{"compound": "SrCu2O4(011) surface", "space_group": "Fmmm", "method": "the study of adsorption in HSE06 (starting from r²SCAN's structures)", "HSE06 adsorption energy of OH [eV]": 2.11}